## PdCoZr₄P₂ (Pm)
PET-OMat-S (machine-learned potential) results
formation energy: -0.97 eV per atom

## Mn4FePtNi4 (P4mm)
AM05 results
remark: doubtful: it includes the strain energy of another functional's geometry
formation energy: 0.03 eV per atom